First-principles data

Compound & Symmetry & Case & Theory & Remark & Result \\
\hline
ScSCl & Pmmn & sheet, 2 layers & r2SCAN+D3(BJ) & doubtful & CBM effective mass 1.28 mₑ \\
YPt$_5$Pd$_2$ & No. 55 & point defect $\mathrm{Au_{Pd}}$, on 1 of 8 sublattice sites & optB88-vdW & doubtful: it includes the strain energy of another functional's geometry & ΔE$_{sub}$ 0.15 eV \\
Sc$_5$BiTe$_4$ & No. 12 & point defect $\mathrm{P_{Te}}$ (site 1 of 2), on 1 of 12 sublattice sites & PET-OMat-S (machine-learned potential) & - & ΔE$_{sub}$ -1.58 eV \\
Cu$_3$AsS$_4$ & No. 215 & point defect $\mathrm{Ag_{As}}$, on 1 of 4 sublattice sites & vdW-DF-cx & - & DOS within ~0.4 eV of E$_F$ 0.526 states/eV per atom \\
LiSrBi & Pnma & (100) surface, 12.1 Å film & HSE06 & doubtful: the cells may differ in a second way, such as a distortion that only some of them made, so their differences needn't come from the stated change & calculated minimum direct band gap 0.911 eV \\
Y3PSbAs & C2/m & - & LDA & - & DOS within ~0.4 eV of E$_F$ 0.159 states/eV per atom \\
ZrV$_2$Te$_6$ & No. 12 & - & MS0 & - & total magnetic moment per atom 0.36 Bohr magnetons per atom \\
Fe$_8$S$_4$TeSe$_3$ & No. 107 & - & PBEsol+DMFT & - & largest persistent d-electron local moment in the paramagnet 0.374 μB; instantaneous d-shell moment (maximum over sites) 1.849 μB; mass enhancement m*/m 1.569 \\